First-principles data

## wurtzite GaN [P63mc], Pd on Ga's site, charge 0, spin 3/2, about C3v symmetry, nucleus: N with 4 Ga at 1.94 to 1.95 Å, 4.92 Å from the atom with the most spin, mean of 3 alike
HSE06 results
isotropic ¹⁴N hyperfine coupling a: 0.91 MHz
axial ¹⁴N hyperfine coupling b (A∥ = a + 2b): 0.28 MHz
quadrupole coupling eQVzz/h of ¹⁴N: 0.07 MHz
net spin on the atom (in its Voronoi cell): 0.013 electrons
net s spin on the atom (in its PAW sphere): 0.001 electrons
net p spin on the atom (in its PAW sphere): 0.009 electrons

## Ir(111) clean surface, reaction Et* → CH2=CH2* + H* (ligand's decomposition on a metal; following C2H6 → Et* + H), lateral cell area of 1.02 nm²
transition-state theory on rev-vdW-DF2//r²SCAN+rVV10 results
log10 of the rate constant of crossing the barrier in s⁻¹ (100 °C): 7.4
log10 of the rate constant of crossing the barrier in s⁻¹ (200 °C): 8.5
log10 of the rate constant of crossing the barrier in s⁻¹ (300 °C): 9.3
log10 of the rate constant of crossing the barrier in s⁻¹ (400 °C): 9.8

## gas-phase proton-transfer reaction SiCl(CH$_{3}$)$_{3}$ + HBr → SiBrCl(CH$_{3}$)$_{2}$ + CH$_{4}$
ωB97X-D3(BJ) results
reaction entropy at 298 K and 1 bar: 2.0 J/(mol K)
zero-point contribution to the reaction enthalpy: 8.4 kJ/mol

## (NH$_{2}$ + H)/AlN(10-10) (1 NH$_{2}$ per top Al site, 1 H per top N site), etch step *NH + HF(g) → F (held as an anion, near the surface but with no covalent bond to it) + *NH-H (HF splitting its H-F bond), 0.93 nm² slab model
r²SCAN+rVV10 results
calculated gap of the thin slab with its surface states (before the step): 4.14 eV

## bilayer of WSiGeN4 (N-Si-N-W-N-Ge-N from the bottom) on WSiGeN4 (N-Ge-N-W-N-Si-N from the bottom) in AbBcBbA CbBaBbC stacking, stacking listed bottom to top, anions in uppercase
optB86b-vdW results
remark: not checked against measurements
valence band maximum relative to the vacuum above: -5.648 eV
conduction band minimum relative to the vacuum above: -3.995 eV

## Ge dangling bond (backed by two Si and one Ge) with N in place of the Ge near the interface of SiO2 on relaxed Si0.5Ge0.5(001), 0.5 Å deep in Si$_{0.5}$Ge$_{0.5}$, measured from interface 2
r2SCAN results
remark: one site in one model; not checked against measurements
passivation reaction energy (negative if exothermic) exchanging atoms with N2 molecules and Ge (Fermi level at mid-gap of Si0.5Ge0.5): -0.60 eV

## beta-gallia, C$_{O}$–Mg$_{Ga}$, charge 0, spin 1/2, on the O site with 3 Ga at a mean 1.91 Å and the Ga site with 6 O at a mean 2.00 Å, about C1 symmetry, nucleus: Ga with 6 O at 1.89 to 2.09 Å, 4.47 Å from the atom with the most spin
r²SCAN on HSE06 geometries results
quadrupole coupling eQVzz/h of ⁶⁹Ga: -10.6 MHz
net spin on the atom (in its Voronoi cell): 0.002 electrons

## diamond cubic Si [Fd-3m], Sn on Si's site next to interstitial C, net spin 0 μB at charge 0 and 1 μB at charge -1
HISS results
remark: such barriers missed their lab check, and real ones can be far lower
classical capture barrier from the configuration-coordinate curves (electron capture at charge 0): 0.00 eV
Marcus capture barrier (electron capture at charge 0): 0.00 eV

## gas-phase dissociative ionization e⁻ + Hf(NMe2)3(OSiH3) → Hf(NMe2)3 + SiH3O⁺ (rearranged) + 2 e⁻
B2GP-PLYP-D3(BJ)//ωB97X-D3(BJ) results
remark: not checked against measurements
thermochemical threshold energy at 0 K: 12.42 eV

## InAlP2 (P-4m2) with Mg on 12.5% of the Al sites (1.4×10²¹ cm⁻³), ordered alloy, periodic array of neutral dopants, at the undoped r2SCAN lattice, no spin-orbit coupling
HSE06 on r²SCAN geometries results
remark: this method missed its lab check
calculated change in the band gap (undoped host with as many holes in jellium): 0.011 eV
optical effective mass (undoped host with as many holes in jellium): 0.664 m_e
unscreened plasma energy (undoped host with as many holes in jellium): 1.68 eV

## Mo [Im-3m], C-H pair (interstitial C and interstitial H), 108-site supercell, 3.92 Å apart, sharing 1 host neighbour, C beside 6 Mo, H beside 4 Mo
r2SCAN results
change in the relaxation volume on pairing: -0.1 Å³
largest displacement of a host atom: 0.38 Å
Bader charge of C: -1.50 e
shortest C-Mo distance: 1.96 Å
Bader charge of H: -0.54 e
shortest H-Mo distance: 1.84 Å

## 2H-MoTe$_{2}$ (space group P63/mmc) doped with 1.6×10²¹ cm⁻³ vanadium occupying 12.5% of the molybdenum sites, neutral dopants periodically arranged in the layered bulk, cell fixed to the undoped r2SCAN+rVV10 one, spin-orbit interaction omitted
TASK on r²SCAN+rVV10 geometries results
remark: not checked against measurements; its carriers are neither clearly free nor bound; the valence band edge is ill-defined
calculated mean energy of the minority-spin impurity band in the gap (above the valence band edge): 0.23 eV
calculated bottom of the minority-spin impurity band in the gap (above the valence band edge): 0.14 eV
calculated top of the minority-spin impurity band in the gap (above the valence band edge): 0.36 eV
filling of the minority-spin impurity band in the gap: 1 %
share on V of the minority-spin impurity band in the gap: 11 %
share on V's neighbors of the minority-spin impurity band in the gap: 17 %